AuBi (Fddd) by HSE06 hybrid DFT (remark: doubtful) → mean density of states in a window of roughly ±0.2 eV centred on E$_{F}$ 0.374 states/eV per atom
Ta4C2SbAs (P-6m2), (11-20) surface, 5.0 Å film by HSE06 hybrid DFT → mean density of states in a window of roughly ±0.2 eV centred on E$_{F}$ 0.400 states/eV per atom
Y-Zn-Sn compound Y$_{2}$ZnSn (P2$_{1}$/m) by DFT-LDA → mean density of states in a window of roughly ±0.2 eV centred on E$_{F}$ 1.052 states/eV per atom
Ca-Pd-Au compound Ca$_{2}$Pd$_{2}$Au$_{3}$ (C2/m), (110)-oriented surface, 12.0 Å slab by r2SCAN+SOC → mean density of states in a window of roughly ±0.2 eV centred on E$_{F}$ 0.320 states/eV per atom
Hf2TaSe6 (C2/m) by r2SCAN-L → mean density of states in a window of roughly ±0.2 eV centred on E$_{F}$ 0.330 states/eV per atom
Fe$_{2}$Co$_{3}$Ge (iron cobalt germanide) (P$\bar{3}$m1), (10$\bar{1}$0)-oriented surface, 6.9 Å slab by r2SCAN meta-GGA → mean density of states in a window of roughly ±0.2 eV centred on E$_{F}$ 0.395 states/eV per atom, spin polarisation near the Fermi level -16.05 %, largest local spin magnetic moment μ$_{spin}$ 3.251 μ_B
Ba-Pd-Cu compound Ba$_{3}$Pd$_{2}$Cu$_{2}$ (C2/m), (010)-oriented surface, 8.7 Å slab by HSE06 hybrid DFT → mean density of states in a window of roughly ±0.2 eV centred on E$_{F}$ 0.500 states/eV per atom
Zr-Ag-Al compound ZrAgAl, (100) thin film, thickness ~11 Å, Cu replacing the outermost Ag atoms by r2SCAN meta-GGA → mean density of states in a window of roughly ±0.2 eV centred on E$_{F}$ 0.714 states/eV per atom
Ta3B2 (P4/mbm), (101) surface, 4.3 Å film by r2SCAN meta-GGA → mean density of states in a window of roughly ±0.2 eV centred on E$_{F}$ 0.618 states/eV per atom
Y$_{3}$Sb$_{2}$S (P$\bar{3}$m1), (10$\bar{1}$0)-oriented surface, 14.4 Å slab by HSE03 (remark: doubtful) → mean density of states in a window of roughly ±0.2 eV centred on E$_{F}$ 0.379 states/eV per atom
Zr-Ru-In compound Zr$_{6}$RuIn (R$\bar{3}$), (10$\bar{1}$0)-oriented surface, 7.0 Å slab by r2SCAN meta-GGA → mean density of states in a window of roughly ±0.2 eV centred on E$_{F}$ 1.165 states/eV per atom
Ni-Cu-Al compound NiCu$_{3}$Al$_{3}$ (R3m), (11$\bar{2}$0)-oriented surface, 5.4 Å slab by DFT-LDA → mean density of states in a window of roughly ±0.2 eV centred on E$_{F}$ 0.448 states/eV per atom
Sr$_{2}$IrO$_{3}$ (strontium iridium oxide) (Immm) by BEEF-vdW → mean density of states in a window of roughly ±0.2 eV centred on E$_{F}$ 0.272 states/eV per atom
Ti-Mo-Rh compound Ti$_{3}$MoRh$_{2}$ (P4/mmm), (110)-oriented surface, 8.8 Å slab by r2SCAN meta-GGA → mean density of states in a window of roughly ±0.2 eV centred on E$_{F}$ 0.805 states/eV per atom
Ni-Cu-In compound Ni$_{3}$Cu$_{5}$In$_{4}$ (P$\bar{3}$m1), (10$\bar{1}$0)-oriented surface, 3.7 Å slab by r2SCAN meta-GGA → mean density of states in a window of roughly ±0.2 eV centred on E$_{F}$ 0.352 states/eV per atom
W-Ir-Al compound WIr$_{5}$Al$_{4}$ (P4/mmm), (101)-oriented surface, 11.4 Å slab by r2SCAN meta-GGA → mean density of states in a window of roughly ±0.2 eV centred on E$_{F}$ 0.356 states/eV per atom
Ge3Te4 (C2/m) by DFT-LDA → mean density of states in a window of roughly ±0.2 eV centred on E$_{F}$ 0.434 states/eV per atom
protactinium dioxide (Fm$\bar{3}$m), (311)-oriented surface, 8.1 Å slab by MS-PBEl → mean density of states in a window of roughly ±0.2 eV centred on E$_{F}$ 1.472 states/eV per atom
Y-Sc-Ir compound YScIr (Pnma), (001)-oriented surface, 4.3 Å slab by DFT (PBEsol) → mean density of states in a window of roughly ±0.2 eV centred on E$_{F}$ 0.765 states/eV per atom
Ti-Ni compound Ti$_{2}$Ni (I4/mcm), (100)-oriented surface, 11.9 Å slab by HSEsol → mean density of states in a window of roughly ±0.2 eV centred on E$_{F}$ 1.001 states/eV per atom
TiNbMoZn (P4mm), (110) surface, 9.2 Å film by BEEF-vdW → mean density of states in a window of roughly ±0.2 eV centred on E$_{F}$ 0.929 states/eV per atom
Nb-Pt compound Nb$_{8}$Pt (I4/mmm), (110)-oriented surface, 13.7 Å slab by HSEsol → mean density of states in a window of roughly ±0.2 eV centred on E$_{F}$ 0.767 states/eV per atom
Pd2AuZn (Fm-3m), (110) surface, 4.4 Å film by HSE06 hybrid DFT → mean density of states in a window of roughly ±0.2 eV centred on E$_{F}$ 0.211 states/eV per atom
Pt-Pd compound Pt$_{8}$Pd (I4/mmm) by DFT (PBEsol) → mean density of states in a window of roughly ±0.2 eV centred on E$_{F}$ 1.812 states/eV per atom, VRH shear modulus G 66.03 GPa, modulus of elasticity (Hill average) 183.6 GPa, elastic stiffness constant C$_{11}$ 378.5 GPa, elastic stiffness constant C$_{12}$ 217.0 GPa, elastic stiffness constant C$_{13}$ 245.8 GPa